Within r²SCAN, a (110) film of Ta4WRu (about 9 Å thick, with Os for the outermost Ru) is found to have a work function of 4.65 eV. Within HSE06, the Ni₈Sb(110) surface (No. 139) (slab thickness = 10.6 Å) (remark: doubtful) is found to have a work function of 4.41 eV. the Pd₄Au₂Cu₅(100) surface (No. 12) (slab thickness = 6.4 Å) was studied in HSE06, where its work function equals 4.69 eV. the VW₅Mo₆(001) surface (No. 71) (slab thickness = 6.6 Å) was studied in r²SCAN, where its work function equals 4.81 eV.